Simulation summary

We ran DD-PBE0 on HSE06 geometries on a vacancy of O in bixbyite In2O3 (space group Ia-3) (charge +1, spin 1/2, about C1 symmetry, nucleus: In with 5 O at 2.11 to 2.16 Å, 4.06 Å from the atom with the most spin) (remark: probably depends on the cell's size; the isotropic part lacks core polarization) and found that its indium-115 isotropic HFC constant is 676 MHz and its b(¹¹⁵In) (A∥ = a + 2b) is 13.8 MHz.

We ran DFT-HSE06 on a N–Al defect pair (N(O)–Al(Zn)) in InGaZnO₄ (space group P2/m) (Ga and Zn ordered in rows, charge +1, spin 1/2, on the O site with 2 Ga and 2 Zn at a mean 2.03 Å, about Cs symmetry, nucleus: In with 6 O at 2.15 to 2.23 Å, 3.19 Å from the atom with the most spin) (remark: the isotropic part lacks core polarization) and found that its indium-115 isotropic HFC constant is -20.4 MHz and its b(¹¹⁵In) (A∥ = a + 2b) is -0.40 MHz.